Computed values

crystal & symmetry & system & method & calculated smallest direct gap [eV] & experiment \\
\hline
Pb2SbTaO6 & Amm2 & - & AM05 & 0.870 & - \\
WTeO & - & freestanding sheet & GGA-PBEsol & 0.713 & - \\
chalcopyrite lithium indium telluride & - & - & revPBE & 1.387 & band gap 1.46 eV (chalcopyrite) \\
indium aluminum nitride (InAl2N3) & Cm, #8 & +2% biaxial strain in the (010) plane & PBE0@PBE & 3.142 & - \\